Simulation summary

A Ca–vacancy defect pair (Ca(Hf)–v(O)) in monoclinic HfO2 (charge -1, spin 1/2, on the O site with 3 Hf at a mean 2.08 Å, about C1 symmetry, nucleus: O with 3 Hf at 2.09 to 2.22 Å and 1 Ca at 2.33 Å, 4.52 Å from the atom with the most spin) was studied in DD-PBE0 on HSE06 geometries, where its isotropic ¹⁷O hyperfine coupling a equals -6.91 MHz, its axial ¹⁷O hyperfine coupling b (A∥ = a + 2b) equals -2.96 MHz, its quadrupole coupling eQVzz/h of ¹⁷O equals 2.08 MHz and its net spin on the atom (in its Voronoi cell) equals 0.037 electrons.
Within DD-PBE0 on HSE06 geometries, an Ir atom occupying an Al lattice site in alpha-Al2O3 [R-3c] (charge +2, spin 1, about C1 symmetry, nucleus: O with 3 Al at 1.88 to 2.04 Å and 1 Ir at 1.93 Å, 1.93 Å from the atom with the most spin) is found to have an isotropic ¹⁷O hyperfine coupling a of -6.75 MHz, an axial ¹⁷O hyperfine coupling b (A∥ = a + 2b) of -10.9 MHz, a quadrupole coupling eQVzz/h of ¹⁷O of -5.18 MHz and a net spin on the atom (in its Voronoi cell) of 0.118 electrons.
A Sr–Ta defect pair (Sr(Zr)–Ta(Zr)) in monoclinic ZrO2 [P21/c] (charge -2, spin 1/2, about C1 symmetry, nucleus: O with 3 Zr at 2.07 to 2.36 Å and 1 Ta at 2.27 Å, 2.27 Å from the atom with the most spin) was studied in PBEsol on HSE06 geometries, where its isotropic ¹⁷O hyperfine coupling a equals 0.59 MHz, its axial ¹⁷O hyperfine coupling b (A∥ = a + 2b) equals -3.09 MHz and its net spin on the atom (in its Voronoi cell) equals 0.036 electrons.